YCu2BS4 (I-42m, tetragonal) / DFT (PBE) / net magnetic moment 0.00 μB per atom
CsVO2Se (Cmc2_1, orthorhombic) / DFT (PBE) / density 3.03 g/cm³ / energy above competing phases 80 meV/atom / cohesive energy 4.80 eV/atom
AuInS2 (R-3m, rhombohedral) / r2SCAN+rVV10 / formation energy -0.51 eV per atom
CrAt3 (R-3, rhombohedral) / r2SCAN+rVV10 / largest atomic moment 3.23 μB / magnetisation 0.24 T / lead of parallel spins over the best other order 9 meV per magnetic atom